When the (11-20) surface of Sc3S2 (R-3m) (5.3 Å film) is calculated with DFT-PBEsol, the calculated VBM–CBM gap is 0.00 eV.
We ran DFT-r2SCAN on a (001)-oriented surface of AgNO3 (P21212, #18) (5.1 Å film) and found that its calculated VBM–CBM gap is 3.00 eV.
When MgHgTe2 (P3m1, #156) is calculated with DFT-r2SCAN (remark: doubtful: two programs disagree under PBEsol), the calculated VBM–CBM gap is 0.61 eV.
When Pd2Ni2AgIn5 (P3m1, #156) is calculated with optPBE-vdW, the calculated VBM–CBM gap is 0.00 eV.
We ran HSE12s on HfPtPd2 (Cmcm, #63) and found that its calculated VBM–CBM gap is 0.00 eV.
We ran DFT-HSE06 on a (100)-oriented surface of Rh3In (Pmmn, #59) (4.5 Å film) and found that its calculated VBM–CBM gap is 0.00 eV.
When a (001)-oriented surface of MgIn8 (I4/mmm, #139) (7.3 Å film) is calculated with DFT-PBEsol, the calculated VBM–CBM gap is 0.00 eV.
When a (010)-oriented surface of Ba4Sr3Ca2 (C2/m, #12) (13.3 Å film) is calculated with DFT-HSE06, the calculated VBM–CBM gap is 0.00 eV.